Calculated properties

LDA run on Pb3Sn2HgS6 in P4mm, tetragonal, at 0.5 gigapascals finished: calculated bandgap energy = 0.00 eV